First-principles data

Ge3SSeTe in P3m1, #156, Al(Ge) defect (next to 3 S and 3 Se), 1 of 12 replaced; DFT (PBEsol); ΔE_sub: -0.42 eV
TiRuIrAl in Cmm2, #35, neutral Ir(Ru) defect, +3.6% biaxial strain in the (110) plane, 32-atom supercell; DFT (PBEsol); average outward breathing displacement of the defect's nearest neighbours: 0.018 Å; maximum host-atom displacement Δr_max: 0.022 Å